{"formula": "CF2O adsorbate on Mo(110)", "xc": "r2SCAN+rVV10//rev-vdW-DF2", "remark": "the same calculation in rev-vdW-DF2 missed its lab check on binding energies; some starts fell apart, so it may be short-lived", "harmonic free energy of adsorption at 10 Pa (200 °C) [eV]": -0.46, "harmonic free energy of adsorption at 10 Pa (300 °C) [eV]": -0.20, "harmonic free energy of adsorption at 10 Pa (400 °C) [eV]": 0.05}